Computed values

crystal; system; theory; remark; result
gas-phase dissociative electron attachment e⁻ + Hf(NMe2)3(O2CH) → Hf(NMe2)3⁻ + O2CH; -; r2SCAN-D4//ωB97X-D3(BJ); not checked against measurements; 0 K thermochemical threshold energy 5.52 eV
am-HfO2 with a surface F concentration of 6.7 at./nm²; "surface O atom (bonded to 4 Hf; 3.6 Å below the adsorbate-free surface's top heavy atom) beside intact adsorbed HfCl4, areal coverage of 0.84 per square nanometer"; r2SCAN+rVV10; "one small patch, and a learned potential made the glass; the surface is metastable, as it has a lower form; a bond of the surface opens"; "min. O-Hf bond distance 2.02 Å; length of the longest oxygen–hafnium bond 2.53 Å"
gas-phase abstraction Hf(N(CH3)2)3Cp + H → Hf(CH3NCH2)(N(CH3)2)2Cp + H2; -; transition-state theory with Eckart tunneling on ωB97M-V//ωB97X-D3(BJ); not checked against measurements; "log10 of the fraction of collisions leading to reaction at 100 °C (high-pressure limit) -3.7; log10 of the fraction of collisions leading to reaction at 200 °C (high-pressure limit) -3.4; log10 of the fraction of collisions leading to reaction at 300 °C (high-pressure limit) -3.2; log10 of the fraction of collisions leading to reaction at 400 °C (high-pressure limit) -3.0"
gas-phase silylation Rh(MeCp)(chd) + SiH4 → Rh(SiH3)(chd) + MeCpH; MeCpH: 1-methylcyclopentadiene, chd: 1,3-cyclohexadiene; PW6B95-D3(BJ)//ωB97X-D3(BJ); not checked against measurements; ΔH of reaction at 298 K 193.8 kJ mol⁻¹
rocksalt MgO/ZnO (110) superlattice; 2 and 2 cation planes in turn, stress-free, space group Pmmn, pseudocubic axes a ≤ b; PBEsol on r2SCAN+rVV10 geometries; this method missed its lab check; "ε_∞ along a 4.02; relative permittivity at optical frequencies for E ∥ b 4.02; optical permittivity ε_∞ along c 4.20"
amorphous In-Ga-Zn oxide (In:Ga:Zn = 1:2:1); "10 non-hydroxyl O atoms (those within 4 Å of the defect) at interstitial H (charge -1; as a hydroxyl; nearest metals Zn at 2.3 Å, Zn at 2.4 Å, Zn at 2.6 Å, Ga at 2.8 Å and Ga at 3.5 Å)"; r2SCAN meta-GGA; "not checked against measurements; a learned potential made the glass; metals trap two of the electrons, and in HSE06 such forms are almost never as stable as charge +1; includes a lasting rearrangement of the glass; without the cell's charged background, about 0.2 eV higher per unit of positive charge"; mean O 1s binding energy shift in the initial-state approximation, relative to the same atoms without the defect -0.08 eV
interstitial H in amorphous In-W-Zn oxide (In:W:Zn = 3:1:2); Fermi level at the conduction band minimum, against ½H2; HSE06 hybrid DFT; "a learned potential made the glass; not checked against measurements; single trapped electrons weren't searched, and may be lower in hybrids"; "standard deviation of the defect formation energy across sites (q = +1) 0.20 eV; standard deviation of the defect formation energy across sites (q = -1) 0.48 eV; standard deviation of the formation energy over sites in charge state -1 (only hydride configurations counted for charge -1) 0.39 eV"
pseudomorphic Al0.25Ga0.75N layer on a GaN(0001) substrate; "Ga atom (bonded to 3 N at 1.97 to 2.10 Å and 1 Ga at 2.67 Å; 1.8 Å from the defect's centre; 3.9 Å into the GaN from the interface at the N face (000-1) of GaN) at an N vacancy (charge -1; 3.6 Å into the GaN from the interface at the N face (000-1) of GaN) in a stack"; PBEsol ΔSCF on HSE06 geometries; "atoms' shifts narrowly missed their lab check; one small model of the interface; the alloy is an ordered stand-in"; "Ga 2p binding energy shift referenced to the average in the interior of defect-free GaN -0.79 eV; Ga 2p binding energy shift due to initial-state effects, relative to the line averaged over the GaN interior before the defect is introduced -0.29 eV; core-hole relaxation part of the Ga 2p chemical shift with respect to the mean line inside the defect-free GaN -0.50 eV"